Q: What does r2SCAN meta-GGA give for a (112̄0)-oriented surface of CoInNi₂Sb (P6̄m2) (t_film = 8.2 Å)?
A: The surface energy is 1.1 J/m2.

Task: estimate the GGA-PBEsol result for a (110)-oriented surface of Ag₂Cu (P4/nmm) (t_film = 8.0 Å).
Answer: surface energy 1.2 J/m2

Q: What does TM give for the (101) surface of α-TeO2 (P41212) (8.1 Å film) (remark: doubtful: it includes the strain energy of another functional's geometry)?
A: The surface energy is 0.5 J/m2.

Q: What does r2SCAN meta-GGA give for a (110)-oriented surface of RuTa₅ (P4/mmm) (t_film = 6.8 Å)?
A: The surface energy is 2.8 J/m2.

Task: estimate the r2SCAN meta-GGA result for the (001) surface of Pd2AsSe (P21/c) (11.4 Å film).
Answer: surface energy 0.8 J/m2

Q: What does revTPSS give for a (112̄0)-oriented surface of BCLi (P6₃/mmc) (t_film = 8.2 Å) (remark: doubtful: it includes the strain energy of another functional's geometry)?
A: The surface energy is 2.8 J/m2.

Task: estimate the BEEF-vdW result for the (100) surface of In3Ga2AsSb4 (Imm2) (6.7 Å film) (remark: doubtful: it includes the strain energy of another functional's geometry).
Answer: surface energy 0.4 J/m2

Q: What does DFT-LDA give for a (110)-oriented surface of In₄PdY₅ (P4/mmm) (t_film = 5.0 Å) (remark: doubtful: it includes the strain energy of another functional's geometry)?
A: The surface energy is 1.2 J/m2.

Task: estimate the GGA-PBEsol result for a (001)-oriented surface of scheelite-type IO₄Rb (t_film = 6.5 Å).
Answer: surface energy 0.1 J/m2

Task: estimate the GGA-PBEsol result for a (101̄0)-oriented surface of Fe₃VZr₂ (P6₃/mmc) (t_film = 8.7 Å) (remark: doubtful).
Answer: surface energy 2.5 J/m2

Task: estimate the r2SCAN meta-GGA result for a (112̄0)-oriented surface of Al₂Mo₄TaW (R3̄m) (t_film = 8.9 Å).
Answer: surface energy 2.5 J/m2

Task: estimate the MACE-MPA-0 (machine-learned potential) result for the (311) surface of L12 TaIr3 (Pm-3m) (7.0 Å film).
Answer: surface energy 3.1 J/m2

Task: estimate the GGA-PBEsol result for a (0001)-oriented surface of CrRu₃ (P6₃/mmc) (t_film = 10.6 Å).
Answer: surface energy 2.9 J/m2

Q: What does DFT-LDA give for a (100)-oriented surface of HKSe₃ (P1̄) (t_film = 18.9 Å) (remark: doubtful: it includes the strain energy of another functional's geometry)?
A: The surface energy is 0.3 J/m2.

Q: What does GGA-PBEsol give for a (110)-oriented surface of Cr₂VW (Fm3̄m) (t_film = 6.2 Å)?
A: The surface energy is 3.5 J/m2.

Task: estimate the r2SCAN meta-GGA result for a (112̄0)-oriented surface of Cl₂INa (P6₃/mmc) (t_film = 10.9 Å).
Answer: surface energy 0.1 J/m2